DFT results

Pb5S2Se2Te (I-4m2, no. 119) / PBEsol (remark: doubtful: the cell's symmetry or starting geometry may have kept it from a lower structure) / hole mass (harmonic mean over directions) 0.502 m_e
TiSi2O6 (C222, no. 21) / PBE / calculated band gap 4.2 eV